Computed values

Task: estimate the r²SCAN+rVV10 result for planar-constrained hexagonal h-AlN with 8.33% of the cations replaced by Mg and 8.33% by Zr (0 GPa, Al<sub>40</sub>Mg<sub>4</sub>Zr<sub>4</sub>N<sub>48</sub> quasirandom supercell, single configuration).
Answer: effective CN of N 4.5 and mean bond distance of N to its bonded neighbours 1.971 Å

Task: estimate the r²SCAN+rVV10 result for zinc blende AlN with Mg on 4.17% of the cation sites and Sn on 4.17% of the cation sites (stress-free, one quasi-random Al44Mg2Sn2N48 cell).
Answer: effective CN of N 3.9 and mean bond distance of N to its bonded neighbours 1.901 Å

Q: What does r²SCAN+rVV10 give for Hf-doped layered hexagonal Al<sub>0.67</sub>Sc<sub>0.33</sub>N with charge-compensating cation vacancies (Hf on 18.8%, vacancies on 6.25% of cation sites), layers held flat (0 GPa, Al<sub>20</sub>Sc<sub>16</sub>Hf<sub>9</sub>N<sub>48</sub> quasirandom supercell, single configuration)?
A: The effective CN of N is 4.2 and the mean bond distance of N to its bonded neighbours is 2.048 Å.

Q: What does r²SCAN+rVV10 give for wurtzite AlN alloyed with Ca and Ta at 4.17% and 2.08% of the cation sites, respectively (0 GPa, Al<sub>45</sub>Ca<sub>2</sub>TaN<sub>48</sub> quasirandom supercell, single configuration)?
A: The effective CN of N is 3.9 and the mean bond distance of N to its bonded neighbours is 1.898 Å.

Task: estimate the r²SCAN+rVV10 result for B3-type Al<sub>0.83</sub>Sc<sub>0.17</sub>N with Lu at 12.5% cation-site occupancy (0 GPa, Al<sub>34</sub>Sc<sub>8</sub>Lu<sub>6</sub>N<sub>48</sub> quasirandom supercell, single configuration).
Answer: effective CN of N 3.8 and mean bond distance of N to its bonded neighbours 1.948 Å

Task: estimate the r²SCAN+rVV10 result for wurtzite GaN alloyed with Mg and Zr at 25% and 25% of the cation sites, respectively (0 GPa, Ga<sub>24</sub>Mg<sub>12</sub>Zr<sub>12</sub>N<sub>48</sub> quasirandom supercell, single configuration).
Answer: effective CN of N 3.9 and mean bond distance of N to its bonded neighbours 2.012 Å

Q: What does r²SCAN+rVV10 give for rocksalt AlN co-doped with 4.17% Mg on the cation sublattice and 4.17% O on the anion sublattice (0 GPa, Al<sub>46</sub>Mg<sub>2</sub>N<sub>46</sub>O<sub>2</sub> quasirandom supercell, single configuration)?
A: The effective CN of N is 6.0 and the mean bond distance of N to its bonded neighbours is 2.018 Å.

Task: estimate the r²SCAN+rVV10 result for In-doped wurtzite Al<sub>0.75</sub>Sc<sub>0.25</sub>N with In on 16.7% of cation sites (0 GPa, Al<sub>28</sub>Sc<sub>12</sub>In<sub>8</sub>N<sub>48</sub> quasirandom supercell, single configuration).
Answer: effective CN of N 3.7 and mean bond distance of N to its bonded neighbours 1.962 Å